First-principles data

With r2SCAN meta-GGA, we obtain for FeCr3Ta2 in R-3m (remark: doubtful) a heat of formation of 0.05 eV atom⁻¹.
With r2SCAN meta-GGA, we obtain for Cd15BiSe16 in I-43m a unit-cell parameter a of 12.38 Å.
With WC, we obtain for a hafnium dopant on a niobium site in Mo5Nb4 in I4/mmm (1/12 substitution) a density of states within about 0.4 eV of the Fermi energy of 0.644 states/eV per atom.
Calculations on the (101) surface of Sc4TiIr5 in P4/mmm (12.2 Å film) with DFT (PBEsol) yield a γ_surf of 2.57 J m⁻².
Calculations on the (110) face of ZnLiRbO2 in C2/m (12.7 Å thick) with HSE06 hybrid DFT yield a calculated electronic band gap of 2.91 eV.
Calculations on a (11-20) film of ScYRb2S4 (~8 Å thick) with HSE06 hybrid DFT yield an IP of 5.04 eV.
Calculations on the (110) face of Al5Co4Mn in P4/mmm (6.0 Å thick) with optPBE-vdW yield a total magnetic moment per atom of 0.30 μB per atom.
Calculations on a sheet of GeS in P3m1 (2 layers) with DFT-LDA yield a cleavage energy Ecl of 0.27 J m⁻².
With r2SCAN meta-GGA, we obtain for neutral silicon on the niobium site in RuNb2Si2 in C2/m (30-atom cell, μi = μi(pure element)) an E_f of 2.03 eV.
Calculations on the (110) surface of Y4AgAl3 in P4/mmm (7.5 Å film) with r2SCAN meta-GGA yield an avg. NN distance rNN of 3.082 Å, a distance between the top and bottom atomic planes of the slab of 5.292 Å and a smallest interatomic separation of 2.958 Å.
With SOGGA, we obtain for the neutral scandium vacancy (site 2 of 2) in Sc2SeS in R3m (52-atom cell, μi = μi(pure element)) (remark: doubtful: it includes the strain energy of another functional's geometry) an E_f of 2.38 eV.
Calculations on the (100) surface of TiNb7 in I4/mmm (11.5 Å film) with r2SCAN+SOC (remark: doubtful: it includes the strain energy of another functional's geometry) yield a γ_surf of 2.17 J m⁻².
Calculations on an antimony dopant on a sulfur site in SnRhS in P-1 (1/12 substitution) with r2SCAN meta-GGA yield a substitutional energy of 1.23 eV.
Calculations on neutral iridium on the palladium site in PdIr4Y5 in P4/mmm (40-atom cell, μi = μi(pure element)) with DFT (PBEsol) yield an E_f of 0.28 eV.
With r2SCAN+D3(BJ), we obtain for an iodine dopant on a selenium site (site 1 of 2) in Mo2S3Se in R3m (1/6 substitution) a unit-cell parameter a of 3.211 Å, a unit-cell edge length c of 75.48 Å, an average bond length at the dopant site (3 nearest neighbors) of 2.799 Å and a ΔV/V (per-atom volumes) of 1.399 %.
With DFT-LDA, we obtain for a sodium dopant on a calcium site in Ir3Ca2O8 in R-3m (1/4 substitution) (remark: doubtful: it includes the strain energy of another functional's geometry) a substitutional energy of 3.61 eV.
With DFT (PBEsol), we obtain for Ag2Ni4Mg5Li7 in Cm a volumetric mass density of 3.865 g/cc, an avg. NN distance rNN of 2.593 Å, a unit-cell parameter a of 17.69 Å, a cell parameter along the b axis of 4.399 Å, a unit-cell edge length c of 7.454 Å and a conventional unit-cell parameter β of 113.2 deg.
With DFT (PBEsol), we obtain for a (110) film of Pd2Ba3Ge4 (~8 Å thick, indexed on the ordered crystal's axes, outermost Pd replaced by Pt) a calculated electronic band gap of 0.00 eV.
Calculations on Pd substituting for Ag in Au5AgGa2 in I4/mcm (1 in 4) with HSE06 hybrid DFT yield a density of states within about 0.4 eV of the Fermi energy of 0.208 states/eV per atom.
Calculations on Pt substituting for Pd in Sc4Ru3Pd in P4/mmm (1 in 4) with SevenNet-0 (machine-learned potential) yield a substitutional energy of -0.80 eV.
Calculations on GeS2 in I-42d with LAK yield a calculated max. energy gap near EF of 3.364 eV and a calculated ε(lowest unoccupied) − ε(highest occupied) of 3.364 eV. In the lab, GeS2 (phase not stated) shows a band gap of 3.4 eV.
Calculations on ZrHfS2Te2 in P2/m with MS0 (remark: doubtful: it includes the strain energy of another functional's geometry) yield a heat of formation of -1.25 eV atom⁻¹.
With rev-vdW-DF2, we obtain for a sheet of beta-InSe (layer number N = 1) a conduction-band effective mass of 0.18 m0.
Calculations on a manganese dopant on an iron site (next to 4 B, 5 Co and 6 Fe) in Co3Fe5B4 in Amm2 (1/15 substitution) with r2SCAN meta-GGA yield a density of states within about 0.4 eV of the Fermi energy of 0.560 states/eV per atom, a spin polarisation in the vicinity of the Fermi level of -52.13 %, a net spin magnetisation per cell of 47.53 μ_B and a maximum local spin moment of 2.743 μ_B.